Computed values

With r²SCAN, we obtain for PoO$_{2}$ [P6$_{3}$/mmc] a heat of formation of -0.4 eV/atom. In experiments on PoO2 (Fm-3m), the formation enthalpy is -60 kcal/mol (298 K).